low-density non-crystalline InGaZnO4 (mass density 5.24 g/cm³), O atom (bonded to 1 In and 2 Ga; 3.28 Å from the defect) at interstitial H (charge -1; as a hydroxyl; nearest metals Ga at 2.5 Å, In at 2.6 Å, In at 2.9 Å, Ga at 2.9 Å and In at 3.0 Å) | r2SCAN meta-GGA (remark: not checked against measurements; a learned potential made the glass; metals trap two of the electrons, and in HSE06 such forms are almost never as stable as charge +1; includes a lasting rearrangement of the glass; without the cell's charged background, about 0.2 eV higher per unit of positive charge; with the core hole its sign may differ) | initial-state O 1s core-level binding energy shift relative to the O average in the defect-free film 0.43 eV | initial-state ΔBE(O 1s) vs. the same atom without the defect 0.03 eV